DFT results

At the PBE+D3(BJ) level, Pb substituting for Ga in CuPt-ordered InGaAs2 (R3m) (1 in 7) (remark: doubtful: it includes the strain energy of another functional's geometry) shows a substitution energy E_sub of 1.29 eV.
According to SevenNet-l3i5 (machine-learned potential), Al substituting for Zn in CaZn2Sb2 (P-3m1) (1 in 12) has a substitution energy E_sub of 0.02 eV.
According to optB88-vdW, Cu on the Ag site in rhombohedral AgAu (R-3m) (1/16 substitution) (remark: doubtful: it includes the strain energy of another functional's geometry) has a substitution energy E_sub of 0.31 eV.
At the r²SCAN level, Co on the Ni site in fluorite-type NiSi2 (1/16 substitution) (remark: doubtful) shows a substitution energy E_sub of -0.55 eV.
At the GGA-PBEsol level, Si on the P site in orthorhombic InAlPSb (Pmm2) (1/8 substitution) shows a substitution energy E_sub of 1.30 eV.
At the GGA-PBE level, Ga on the Si site in C11b MoSi2 (1/18 substitution) shows a substitution energy E_sub of 0.67 eV.
At the GGA-PBEsol level, Sn substituting for Al (site 1 of 3) in Al3NPAs (Imm2) (1 in 15) shows a substitution energy E_sub of 1.67 eV.
According to r²SCAN, B substituting for Si (site 3 of 3) in Ge7Si3 (Cm) (1 in 9) (remark: doubtful: it includes the strain energy of another functional's geometry) has a substitution energy E_sub of 0.90 eV.
At the vdW-DF-cx level, Si on the As site (next to 1 Al and 3 In) in monoclinic In2GaAl2As5 (Cm) (1/15 substitution) (remark: doubtful: it includes the strain energy of another functional's geometry) shows a substitution energy E_sub of 1.41 eV.
At the MACE-MPA-0 (machine-learned potential) level, Ga substituting for Si (site 4 of 4) in SiO2 (P1) (1 in 8) shows a substitution energy E_sub of 4.42 eV.
According to r²SCAN+D3(BJ)-ATM, N on the O site (7-fold site) in tetragonal Cs2RbTaO8 (I-42m) (1/16 substitution) (remark: doubtful: it includes the strain energy of another functional's geometry) has a substitution energy E_sub of 2.70 eV.
At the GGA-PBE level, vanadium on the W site in tetragonal WReO6 (P4/mmm) (1/4 substitution) (remark: doubtful) shows a substitution energy E_sub of 0.71 eV.
According to LAK, Sn on the Mg site in orthorhombic MgAl3 (Cmmm) (1/8 substitution) (remark: doubtful) has a substitution energy E_sub of 1.08 eV.
According to PET-OMat-S (machine-learned potential), Y on the Hf site (site 1 of 2) in orthorhombic Hf2ZrSnO8 (Pmmm) (1/4 substitution) has a substitution energy E_sub of 2.76 eV.
According to LDA, S substituting for N in Cu4SnN4 (P-43m) (1 in 16) (remark: doubtful: it includes the strain energy of another functional's geometry) has a substitution energy E_sub of -1.75 eV.
According to SevenNet-l3i5+D3(BJ) (machine-learned potential), Al substituting for Zn (site 2 of 2) in MgZn3O4 (I-42m) (1 in 12) has a substitution energy E_sub of -3.01 eV.